DFT results

Al₆In, (100)-oriented film, ~14 Å thick ({221} of the parent cubic lattice), outermost Al replaced by Sn / PBEsol / average DOS within approximately ±0.2 eV of the Fermi level: 0.450 states/eV per atom
Ni₂GeSi (space group P2₁, No. 4) / LDA / average DOS within approximately ±0.2 eV of the Fermi level: 0.372 states/eV per atom
MnP-type IrSi (0 0 1) surface (space group Pnma, No. 62), 12.5 Å thick film / PBE / average DOS within approximately ±0.2 eV of the Fermi level: 0.460 states/eV per atom
ZrN (space group P63/mmc), (10-10) surface, 11.0 Å film / r²SCAN / average DOS within approximately ±0.2 eV of the Fermi level: 0.335 states/eV per atom
NiPdGeSi (1 0 0) surface (space group Pmn2₁, No. 31), 6.8 Å thick film / PBE / average DOS within approximately ±0.2 eV of the Fermi level: 0.435 states/eV per atom
NbTa₂HfO₈ (0 1 0) surface (space group Imm2, No. 44), 3.5 Å thick film / PBE / average DOS within approximately ±0.2 eV of the Fermi level: 0.398 states/eV per atom
Al₂CS (11-20) surface (space group R3m, No. 160), 3.4 Å thick film / PBEsol / average DOS within approximately ±0.2 eV of the Fermi level: 0.500 states/eV per atom
Mo (0 0 1) surface (space group Im-3m, No. 229), 9.4 Å thick film / PBEsol / average DOS within approximately ±0.2 eV of the Fermi level: 0.960 states/eV per atom